Computed values

r²SCAN+rVV10 predicts that the band of the symmetric Si-O stretch of O bonded to two Si (mixed with the skeletal bend at Si bonded to C, Cl and two O; the higher in wavenumber of 2 such; 3 modes per cell) at the reacting site after the step O-H* + O-Si(nPr)Cl2* → (O)2Si(nPr)Cl* + HCl (earlier: Si(nPr)Cl3 binds at O-H and loses Cl as HCl) on a-SiO2 with 4.1 surface OH sites per nm² (cell covering 1.5 square nanometres) (remark: one small patch, and a learned potential made the glass; the product may have lower forms) has a mean length of the stretching bonds of 1.639 Å and a Cartesian force constant between the bond's two atoms (along the bond) of 23.4 eV/Å².